Simulation summary

r²SCAN gives IrO4Ta in I41md a D_calc of 10.66 g cm⁻³, an energy relative to competing phases of 95 meV/atom and a cohesive energy (E_coh) of 6.47 eV per atom.
r²SCAN gives the (001) surface plane of CoPPd in P4/nmm (treated as non-magnetic) an E_surf of 1.47 J/m².
r2SCAN+U+rVV10 gives the (42-1) surface plane of monoclinic Gd2MoO6 an E_surf of 1.03 J/m².
r2SCAN+rVV10 predicts that the (11-20) surface plane of InLu2 in P63/mmc has an E_surf of 1.21 J/m².
r²SCAN gives the (001) surface of MnSi2 in P4/mmm an E_surf of 2.05 J/m².
r2SCAN+rVV10 predicts that Al3MnTa2 in R-3m has a V/N of 15.1 Å³/atom.
HSE predicts that Ge32Se31Te in Pm-3m has a computed energy gap of 0.16 eV.
HSE gives Ca2O3Zn in Cmc21 a computed energy gap of 4.09 eV.
r²SCAN predicts that O3Rb2Te in C2/m has a D_calc of 4.09 g cm⁻³, an energy relative to competing phases of 11 meV/atom and a cohesive energy (E_coh) of 3.65 eV per atom.
r²SCAN gives Bi3Ca5O in I4/mcm an E_form of -1.54 eV per atom.
r²SCAN predicts that a neutral C vacancy in Hf3Al4C6 in R-3m (C-rich) has a formation enthalpy of 0.11 eV.
r2SCAN+rVV10 predicts that AgSe4Sn3 in Cmmm has a degree of elongation of the equilibrium particle shape of 1.01, a flatness of the equilibrium crystal habit of 1, a percentage area of the main crystallographic form in the equilibrium habit of 29 %, a surface energy weighted by Wulff facet area fractions of 0.426 J/m², a formation energy at a particle size of 5 nm of -0.298 eV per atom and a sphericity Ψ of the equilibrium particle shape of 0.95.
r2SCAN+D4 gives AgP2ScSe6 in P-31c a total magnetic moment per atom of 0.00 μ_B/atom.
r2SCAN+rVV10 gives Bi5Al3Br12 in R-3c a V/N of 33.5 Å³/atom.
G₀W₀@r2SCAN predicts that Li5AlSi2O8 in Pc has a computed electronic energy gap Eg in the G0W0 approximation of 8.73 eV.
r²SCAN predicts that the (101) surface plane of Au2InMg7 in I4/mmm has an E_surf of 0.86 J/m².
r²SCAN gives C3Hf4 in R-3m a V/N of 14.2 Å³/atom.
r2SCAN+rVV10 predicts that Bi13O20 in I23 (remark: the magnetic order is undecided) has a total magnetic moment per atom of 0.03 μ_B/atom.
HSE gives Pt2RbSe3 in R-3m a computed energy gap of 1.68 eV.
RPBE gives the (301) surface of NbPt8 in I4/mmm (slab: large) a RPBE adsorption energy of S of -1.63 eV.
r2SCAN+rVV10 predicts that a cobalt interstitial defect in Bi3Sc4Te in Cmmm has a ΔV on adding one Co atom of 10.2 Å3 and a Δμ_tot of the cell upon incorporation of a single Co atom of 0.00 μB.
r²SCAN predicts that CrHf48Mg15N16 in Fmm2 has an incompressibility of 123 GPa.
r²SCAN predicts that a neutral oxygen vacancy in CoIrLa2O6 in P21/c has a total magnetic moment change ΔM upon vacancy formation of 0.00 μB.
band alignment in G0W0 (on r2SCAN's bands) gives the (010) surface of beta-Ga2Se3 in Cc an ionisation energy of the most stable surface (G₀W₀) of 6.49 eV and an electron affinity χ at the G_0W_0 level of 4.00 eV.